Calculated properties

BLYP predicts that Hf4NbFe5 (space group P4/mmm) (no spin) has a density of states within about 0.4 eV of the Fermi level of 0.838 states/eV per atom. HSE06 gives LiLuRhSb (space group F-43m) a computed smallest direct gap of 1.238 eV and a hole mass (harmonic mean over directions) of 0.214 m_e. r2SCAN gives h-tungsten trioxide (space group P6/mmm) (remark: doubtful) a hole mass (harmonic mean over directions) of 1.839 m_e. SevenNet-0 (machine-learned potential) predicts that UPdIn (space group P-62m) has a volume of 22 Å³ per atom. PET-OMAD-S (machine-learned potential) gives tungsten triselenide (WSe3) (space group P4/mbm) (remark: without LO-TO splitting) a highest zone-center phonon frequency of 346 cm⁻¹. MACE-MPA-0 (machine-learned potential) gives CrMn3S6 (space group R-3) a bulk modulus of 27 GPa. mBEEF gives rubidium germanium chloride (RbGeCl3) (space group R-3) (remark: doubtful: it includes the strain energy of another functional's geometry) a formation energy of -1.5 eV per atom. PET-MAD-S 1.6 (machine-learned potential) gives YScZnIn (space group P4/nmm) an energy relative to the F-43m order of -16.55 meV/atom. r2SCAN gives MgLa2 (space group I4/mmm) (at 3 GPa) a density of states within about 0.2 eV of the Fermi level of 0.999 states/eV per atom and a mean Fermi velocity of 3.932 10⁵ m/s. PBEsol predicts that TaMoCo4 (space group P-3m1) has a formation energy of -0.1 eV per atom. PET-OMat-S (machine-learned potential) predicts that Rb2CaSn2Se4 (space group C2/m) has a shear modulus (Hill average) of 9.10 GPa, a Young's modulus (Hill average) of 23.68 GPa, a Poisson's ratio (Hill average) of 0.301, a longitudinal speed of sound in a polycrystal of 2.750 km/s, a transverse speed of sound in a polycrystal of 1.468 km/s and an elastic Debye temperature of 151.6 K. vdW-DF3-opt2 gives ordered NaIn0.5Al0.5Te2 (space group I-4) a hole mass (harmonic mean over directions) of 0.442 m_e. LDA gives NaSbTe2 (space group C2/c) a formation energy of -0.4 eV per atom. LDA gives CaMgNiGa2 (space group P4/mmm) (remark: doubtful: it includes the strain energy of another functional's geometry) a formation energy of -0.3 eV per atom. PBEsol gives YMnFeGe2 (space group I-4m2) a lattice constant a of 3.888 Å, a lattice constant c of 10.47 Å, a density of 7.237 g/cm³, a mean distance to the nearest neighbour of 2.496 Å, a shortest distance from Fe to its first shell of neighbours of 2.363 Å and a longest distance from Fe to its first shell of neighbours of 2.363 Å. LDA predicts that Ir2CuAl (space group P4/mmm) has a density of states within about 0.2 eV of the Fermi level of 0.920 states/eV per atom and a mean Fermi velocity of 3.114 10⁵ m/s. HLE17 gives In3Al2N4Sb (space group R3m) a density of states within about 0.2 eV of the Fermi level of 0.089 states/eV per atom. HSE06 predicts that LuCuSn2 (space group P4/nmm) has a computed band gap of 0.0 eV. AM05 gives Sr3RuS6 (space group R-3c) (remark: doubtful: it includes the strain energy of another functional's geometry) a formation energy of -1.2 eV per atom. DD-RSH-CAM predicts that carbon disulfide (CS2) (space group P4_2/mnm) (+0.75% biaxial strain in the (001) plane) has a computed band gap of 5.9 eV. MACE-MPA-0 (machine-learned potential) predicts that ordered Cd0.2Hg0.8Se0.6Te0.4 (space group Cm) has a formation energy of -0.3 eV per atom. WC predicts that LuHfNO2 (space group Imma) has a mean electron effective mass of 0.34 electron masses. OFR2 predicts that Ti3NbFe (space group C2/m) (at 8 GPa) has a density of states within about 0.2 eV of the Fermi level of 0.968 states/eV per atom. r2SCAN gives Cu2CdGeS3Se (space group Cm) a computed band gap of 0.6 eV.